Calculated properties

formula  case  theory  shortest B bond length at the most stable site at the domain wall [Å]  Bader charge on B at the lowest-energy domain-wall site [e]  min. B bond length (preferred domain) [Å]  Bader charge on B in the energetically favored domain [e]
B substituting for Al at the 180° domain wall on (10-10) in wurtzite AlN  zigzag polarity inversion boundary (IDB*), -2% biaxial strain normal to [0001], defect charge 0 e, one defect for every 92 Å² of boundary  r²SCAN+rVV10  1.64  2.22  1.64  2.20